Calculations on an O atom (bonded to 1 In, 1 Ga and 2 Zn; 2.91 Å from the defect) at an O vacancy holding one H (charge -1; as H on metal; the missing O was bonded to 1 In and 3 Zn; nearest metals In at 1.4 Å, Zn at 2.2 Å, Zn at 2.4 Å, Zn at 3.0 Å and In at 3.2 Å) in amorphous form of InGaZnO4 with r2SCAN (remark: not checked against measurements; a learned potential made the glass; metals trap two of the electrons, and in HSE06 such forms are almost never as stable as charge +1; includes a lasting rearrangement of the glass; without the cell's charged background, about 0.2 eV higher per unit of positive charge; with the core hole its sign may differ) yield an O 1s BE shift (initial state only) vs. mean O BE of the defect-free film of 0.19 eV and an initial-state ΔBE(O 1s) vs. the same atom without the defect of 0.06 eV.